Task: estimate the r2SCAN+SOC result for Al substituting for Si (next to 1 Fe, 7 Hf and 1 Si) in Hf2FeSi2 in C2/m (1 in 12) (remark: doubtful: it includes the strain energy of another functional's geometry).
Answer: substitution energy E_sub 1.12 eV

Task: estimate the DFT (LDA) result for the (100) facet of ordered SnS0.2Se0.8 in I4/mmm (thickness t = 8.4 Å).
Answer: ionization potential (IP) 4.69 eV

Task: estimate the DFT-HSE06 result for the (110) facet of HgSeTeZn in Pmn21 (thickness t = 7.7 Å) (remark: doubtful: this k-mesh is coarse for a metal).
Answer: ionization potential (IP) 5.88 eV

Q: What does N12-SX give for the (100) facet of Hg3STe2 in I-4m2 (thickness t = 6.7 Å)?
A: The ionization potential (IP) is 5.18 eV.

Q: What does DFT-r2SCAN give for ordered Sr0.5Ca1.5Ge in Pmc21?
A: The mh* (harmonic average over directions) is 0.399 m₀.

Q: What does DFT-r2SCAN give for InPu2Rh2 in P4/mbm?
A: The ΔEf is -0.69 eV atom⁻¹.

Q: What does DFT-HSE06 give for a neutral nickel-site vacancy in InMgNi2 in P4/mmm (relative to the pure elements, supercell of 32 atoms) (remark: doubtful: it includes the strain energy of another functional's geometry)?
A: The E_form is 0.28 eV.

Task: estimate the DFT-PBEsol result for a neutral zinc-site vacancy (site 1 of 5) in Cd2S5Se2Zn5 in R3m (42-atom host supercell) (remark: doubtful: the moment doesn't fit the electron count, so bands are partly filled on this k-mesh).
Answer: theoretical largest gap near EF 1.131 eV and theoretical energy gap between occupied and unoccupied states 0.000 eV

Q: What does DFT-r2SCAN give for potassium at the barium position in ordered Ba0.5Sr0.5Ge in Pmc21 (1/8 substitution)?
A: The a-axis length is 4.211 Å, the unit-cell edge length b is 6.338 Å, the lattice constant c is 9.202 Å, the average of the 15 shortest interatomic distances from the doping site is 3.784 Å and the ΔV_atom/V_atom is -0.224 %.

Q: What does DFT-HSE06 give for the (010) facet of BaF8Mo2 in Immm (thickness t = 8.3 Å) (remark: not the ground state)?
A: The magnetic moment is 0.55 μ_B/atom.

Task: estimate the DFT-r2SCAN result for aluminum at the silicon position in C3Si2Ti in Imm2 (1/10 substitution).
Answer: a-axis length 3.147 Å, unit-cell edge length b 9.607 Å, lattice constant c 4.513 Å, average of the 4 shortest interatomic distances from the doping site 2.015 Å and ΔV_atom/V_atom 1.089 %

Task: estimate the DFT-r2SCAN result for V8Co in I4/mmm.
Answer: a-axis length 8.786 Å and lattice constant c 2.978 Å